DFT results

| Crystal | Symmetry | Functional | Computed E_g^SOC [eV] |
|---|---|---|---|
| CmBr3·6H2O | P2/c | r2SCAN+rVV10 | 3.87 |
| Cs2Sc2Sb2S | I4/mmm | HSE06 | 0.00 |
| Sr2BiSnS5 | Cmc2_1 | HSE06 | 0.00 |
| Sr3Au2In3 | Cmcm | r²SCAN | 0.00 |
| Rb3Tl2O4 | C2/c | r²SCAN | 0.00 |
| Ti2Ir2Cu2GaAl | P-4m2 | r²SCAN | 0.00 |
| Na4Ac3SbS8 | R-3m | HSE06 | 2.52 |
| Y6Mg23Pt | Fm-3m | r²SCAN | 0.00 |
| K6AgSn2 | R-3m | r²SCAN | 0.00 |
| BaSb2As | C2/m | r2SCAN+rVV10 | 0.00 |
| HfFe6Ge4Si2 | P6/mmm | r²SCAN | 0.00 |
| Ag2AlTe3 | Cc | r2SCAN+rVV10 | 0.00 |
| AgAu7Zn2 | I4/mmm | r²SCAN | 0.00 |
| WMn8Ru3 | P3m1 | r²SCAN | 0.00 |
| HfRuZn11 | C2/m | r²SCAN | 0.00 |
| SbSe2 | R-3m | r2SCAN+rVV10 | 0.00 |